Simulation summary

Ti3Co2Cu3 (#189)
functional: SG4
cell volume per atom: 13 Å³/atom

In6Bi2SbTe2Se (#8)
functional: PET-MAD-S 1.6 (machine-learned potential)
E_f: -0.3 eV atom⁻¹